Calculated properties

1. HgSe (mercuric selenide) (Pmmn): hybrid DFT (HSE06) theoretical E_gap 0.38 eV; vs experiment: HgSe (F-43m): band gap = 0.0 eV (zero-gap material)
2. K₂CuPbN₆O₁₂ (Fmmm), neutral missing O atom, 44-atom supercell: PBEsol+DMFT (remark: doubtful: the result may have an error that comes from the set-up or the analysis) largest local d moment surviving at long times in the paramagnet 0.002 μ_B, largest instantaneous d-shell magnetic moment 0.224 μ_B
3. Hf₂InN (P6₃/mmc): hybrid DFT (HSE06) DOS within ~0.4 eV of E_F 0.286 states/eV per atom
4. NiV2Se4 (C2/m), (010) surface, 8.3 Å film: DFT (PBEsol) DOS within ~0.2 eV of E_F 0.801 states/eV per atom